Calculated properties

HSE run on Tl6SI4 (P4/mnc), neutral Tl vacancy (site 2 of 2), 44-atom cell, from the pure elements (remark: doubtful: it includes the strain energy of another functional's geometry) finished: formation energy = 2.02 eV
GGA-PBEsol run on Cd6S2SeTe3 (P3m1), neutral Te-on-Cd antisite defect (Te_Cd) (site 2 of 6), 36-atom cell, from the pure elements finished: formation energy = 2.56 eV
GGA-PBEsol run on ordered SrPd2Ga1.5Al0.5 (P-4m2), neutral Pd-on-Ga antisite defect (Pd_Ga) (4-fold site), 40-atom cell, from the pure elements finished: formation energy = 0.49 eV
GGA-PBEsol run on CoFeNiO4 (Imma), neutral O vacancy (V_O) (next to 1 Co, 1 Fe and 2 Ni), 28-atom cell, from the pure elements (remark: doubtful) finished: formation energy = 3.41 eV
TM run on Hf3BSe3 (P21/m), neutral B-on-Se antisite defect (B_Se) (5-fold site), 28-atom cell, from the pure elements (remark: doubtful: it includes the strain energy of another functional's geometry) finished: formation energy = 4.65 eV
r²SCAN run on InGa5P4As2 (C222), neutral Ga vacancy (V_Ga) (site 2 of 3), 24-atom cell, from the pure elements finished: formation energy = 4.12 eV
LDA run on C (P6/mmm), neutral H interstitial, 72-atom cell, from the pure elements (remark: doubtful: it includes the strain energy of another functional's geometry) finished: formation energy = 2.55 eV
r²SCAN run on Sc6Ag5Cu (Immm), neutral Ag-on-Sc antisite (next to 7 Ag, 1 Cu and 6 Sc), 24-atom cell, from the pure elements finished: formation energy = 0.69 eV